substrate-free film of 6 cation layers cut parallel to (10-10) from a wurtzite-type AlN crystal (P63mc), 3×2 lateral cell (92 Å²), no adsorbates, 1 substitutional Lu at Al sites, dopants in cation layer 1 from the surface by one-shot HSE06 on r2SCAN+rVV10 orbitals and geometries (remark: not checked against measurements) -> solution energy (taking up rock-salt LuN and giving off wurtzite AlN) 0.052 eV per Lu
unsupported 6-cation-layer HfO2 (001) slab cleaved from the monoclinic P21/c phase, 2×1 cell, bare, 2 Lu on Hf sites and 1 O vacancy per 53 Å² cell, dopants in the outermost cation layer by LDA on r2SCAN+rVV10 geometries (remark: not checked against measurements) -> Lu doping energy relative to bixbyite Lu2O3 as reactant and monoclinic HfO2 as product -0.276 eV per Lu, vacuum-level offset of the doped film minus that of the undoped film (dopant-side face relative to the opposite face) -0.41 eV